Computed values

Calculations on Ag on Zn's site next to interstitial Li in wurtzite ZnO (P63mc) (charge +1, spin 1/2, about Cs symmetry, nucleus: Zn with 4 O at 1.94 to 2.03 Å, 2.79 Å from the atom with the most spin) with PBEsol on HSE06 geometries (remark: the isotropic part lacks core polarization) yield an isotropic hyperfine coupling constant of ⁶⁷Zn of -6.24 MHz and a ⁶⁷Zn anisotropic hyperfine constant b (A∥ = a + 2b) of -1.73 MHz.